Calculated properties

According to PET-OMAD-S (machine-learned potential), In2VPO8 [Amm2] has a volume of 12.9 Å³ per atom.
At the DFT (PBEsol) level, orthorhombic TaW3O8 [Pmmm, no. 47] ((100) biaxial strain, ε = -1.5%) shows a theoretical band gap of 0.00 eV.
At the DFT (PBE) level, tetragonal BST50 [P4/mmm, no. 123] ((100) biaxial strain, ε = +2.4%) shows a lattice constant c of 8.164 Å, a density of 5.285 g/cm³, a mean distance to the nearest neighbour of 2.163 Å, a shortest distance from Ti to its first shell of neighbours of 1.964 Å, a longest distance from Ti to its first shell of neighbours of 2.091 Å and a strain normal to the (100) plane of -1.537 %.
At the DFT (PBEsol) level, rhombohedral EuZrPd4As2 [R-3m, no. 166] (under 2 GPa) shows a lattice constant a of 4.548 Å, a lattice constant c of 23.39 Å, a density of 9.734 g/cm³, a mean distance to the nearest neighbour of 2.660 Å and a mean distance from the Eu site to its 14 nearest neighbours of 3.116 Å.